## PdPS (palladium phosphide sulfide) (P2₁3, cubic), (001) facet, 8.7-Å-thick slab
DFT-PBEsol results
electronic DOS in a window of about ±0.2 eV centered on the Fermi energy: 0.428 states/eV per atom

## CdZnS2 (Pmn21), (110) surface, 10.2 Å film
DFT-HSE06 results
computed bandgap: 2.83 eV